| formula | case | functional | remark | result |
|---|---|---|---|---|
| exchange reaction TiI₄(g) + TiCl₄(g) → TiClI₃(g) + TiCl₃I(g) | - | CCSD(T)//ωB97X-D3(BJ) | not checked against measurements | reaction enthalpy at 298 K 2.4 kJ/mol |
| reaction Rh(CH$_2$CHCH$_2$)(CO)$_2$(g) + SiH$_4$(g) → Rh(SiH$_3$)(CO)$_2$(g) + CH$_3$CHCH$_2$(g) | - | CCSD(T)//ωB97X-D3(BJ) | not checked against measurements | reaction enthalpy at 298 K 63.5 kJ/mol |
| gas-phase reaction Rh(EtCp)(chd) → Rh(EtCp) + chd | chd: 1,3-cyclohexadiene | RPBE//PBE0-D3(BJ) | not checked against measurements | reaction enthalpy at 298 K 277.7 kJ/mol |
| the gas-phase protolysis Pt(MeCp)(CH3)3 + HCOOH → Pt(HCOO)(MeCp)(CH3)2 + CH4 | - | ωB97M-V//ωB97X-D3(BJ) | this method missed its lab check on transition metals' reaction enthalpies | reaction enthalpy at 298 K -29.7 kJ/mol; Gibbs energy of reaction at 100 °C and 1 bar -12.3 kJ/mol; Gibbs energy of reaction at 200 °C and 1 bar -8.0 kJ/mol; Gibbs energy of reaction at 300 °C and 1 bar -3.8 kJ/mol; Gibbs energy of reaction at 400 °C and 1 bar 0.4 kJ/mol |
| gas-phase reaction Sn(NEt2)2 → SnH(NEt2) + EtN=CHMe | - | CCSD(T)//PBE0-D3(BJ) | not checked against measurements | reaction enthalpy at 298 K 103.4 kJ/mol |
| the gas-phase reaction CuCp + H2O → Cu(OH) + CpH | - | ωB97M(2)//PBE0-D3(BJ) | not checked against measurements | reaction enthalpy at 298 K 81.0 kJ/mol |
| gas-phase reaction C6H5NH2 + SiF(OSiH3)3 → HF + Si(OSiH3)3(NHC6H5) | second reactant: a molecular model of a fluoride; surface modeled: silica | PBE0-D3(BJ)//ωB97X-D3(BJ) | not checked against measurements | reaction enthalpy at 298 K 69.0 kJ/mol |
| gas-phase abstraction Ru(EtCp)2 + CH3 → Ru(cyclo[C(CH2CH2)CHCHCHCH])(EtCp) + CH4 | - | PW6B95-D3(BJ)//ωB97X-D3(BJ) | the same calculation in ωB97M-V missed its lab check on transition metals' reaction enthalpies | reaction enthalpy at 298 K -21.8 kJ/mol |